formula, symmetry, system, method, theoretical band gap [eV]
baryte (barium sulfate), -, "(100) slab, film 4.4 angstroms in thickness", HSE12+SOC, 7.04
RhIn2, Fm-3m, "(111) slab, film 14.5 angstroms in thickness", WC+SOC, 0.00